| Compound | Symmetry | System | Theory | Computed gap between the highest occupied and lowest unoccupied levels [eV] | M_tot per cell [Bohr magnetons] | Largest local spin magnetic moment μ_spin [Bohr magnetons] |
|---|---|---|---|---|---|---|
| RbNaS | P4/nmm, #129 | Pt at the Na position (Pt_Na), 1 in 8 | HSE06 | 1.445 | 1 | 0.568 |